Task: estimate the r2SCAN result for cleavage through a sheet of F on N sites in the (10-10) plane of TaN in P-6m2 (WC-type structure, 2.95 F per nm² or 1 per 4 primitive cells of the plane, neutral cell, cut between atomic planes 1.70 Å apart, with N outermost on one side and Ta on the other, with F on the relaxed surface after cleaving) (remark: r2SCAN probably overstates the clean faces' magnetism; the clean faces are a reconstruction, which may need heat to form).
Answer: work function Φ (of the face with F, on the side cut with N outermost) 3.63 eV

Q: What does r2SCAN give for brittle cleavage along a (111) sheet of Hf solutes occupying Ir lattice sites in Ir in Fm-3m (3.91 Hf atoms/nm² (1 per 4 primitive surface cells), charge-neutral supercell, cleaved between atomic layers 2.22 Å apart, Hf on the relaxed cleavage surface)?
A: The work function Φ (of the face with Hf) is 4.92 eV.